[r2SCAN+D3] beta-antimony(III) bromide: calculated band gap = 3.32 eV